Computed values

* NaAgC2 (P4/mmm), (110) surface, 13.1 Å slab: DFT-HSE06 electron affinity 3.44 eV
* Sr3SeTe2 (Immm), (001) surface, 6.9 Å slab: mBEEF electron affinity 2.74 eV